Calculated properties

GGA-PBEsol run on Ni (space group Fm-3m), neutral Ni vacancy, 27-atom cell, from the pure elements finished: formation energy = 1.74 eV; vs experiment: Ni (Fm-3m): vacancy formation energy 1.74 eV
optB88-vdW run on Ag2CrBr6 (space group R-3), sheet, 2 layers (remark: doubtful: the smearing may have much effect on the result) finished: net magnetic moment = 0.29 μB/atom
mBEEF run on silicon arsenide, neutral Si vacancy (V_Si) (site 2 of 3) in a sheet, 36-atom supercell finished: ionization energy = 5.45 eV
HSE06 run on HfZr4CN4(010) slab (space group #44), film thickness 6.8 Å finished: work function = 2.27 eV
r2SCAN+rVV10+SOC run on Y2TaPd9 (space group #123), neutral Pd vacancy (V_Pd) (site 4 of 4), 24-atom supercell, referenced to the pure elements (remark: doubtful: it includes the strain energy of another functional's geometry) finished: formation energy = 2.40 eV
LDA run on ordered Ga0.25Al0.75As (space group #160), neutral Al vacancy (V_Al) (site 3 of 3), -2% biaxial strain in the (0001) plane (cubic {111}), 32-atom supercell, referenced to the pure elements (remark: doubtful: it includes the strain energy of another functional's geometry) finished: formation energy = 3.87 eV
r²SCAN run on Sn4AsSeS2 (space group #10), neutral S vacancy (V_S) (site 1 of 2), 32-atom supercell, referenced to the pure elements finished: formation energy = 1.33 eV
optB88-vdW run on Ti3InO (space group Cmcm), neutral Ti vacancy (14-fold site), 30-atom cell, from the pure elements (remark: doubtful: it includes the strain energy of another functional's geometry) finished: formation energy = 1.65 eV
HSE06 run on Cs2BaI4 (space group C2/m), (010) surface, 7.6 Å film finished: ionization energy = 6.00 eV
HSE06 run on Sr3SeTe2(001) slab (space group #71), film thickness 6.9 Å finished: ionization energy = 4.38 eV
LDA run on MoPtNi4 (space group #216) finished: density of states within about 0.4 eV of the Fermi level = 1.005 states/eV per atom
HISS run on TiMo2S5Se (space group #8) finished: theoretical band gap = 0.59 eV
GGA-PBEsol run on RhCu3Ga3(0001) slab (space group #176), film thickness 10.3 Å (remark: doubtful) finished: density of states within about 0.2 eV of the Fermi level = 0.379 states/eV per atom
HSE06 run on Ac4Cu4O4Se3S (space group #107) finished: density = 8.097 g/cm³, mean distance to the nearest neighbour = 2.451 Å, lattice constant a = 5.867 Å, lattice constant c = 17.82 Å, mean distance from S to its 4 nearest neighbours = 2.401 Å, mean distance from Se to its 4 nearest neighbours = 2.547 Å
GGA-PBEsol run on Pd20Te7 (space group R-3), N substituting for Te (12-fold site), 1 in 7 finished: substitution energy = 4.38 eV
WC run on MoCo3 (space group Pmmn) finished: density of states within about 0.2 eV of the Fermi level = 0.883 states/eV per atom, spin polarisation near the Fermi level = -6.13 %, largest spin moment on one atom = 0.788 μB